When an N dangling bond (backed by three Ga) with O in place of the N near the interface of SiO2 on the polar faces of GaN (1.1 Å into the GaN from interface 2, the N face, (000-1), of GaN against SiO2) is calculated with r2SCAN meta-GGA (remark: one site in one model; not checked against measurements), the passivation reaction energy (negative if exothermic) exchanging atoms with O2 molecules and N2 molecules (Fermi level at mid-gap of GaN) is -4.32 eV.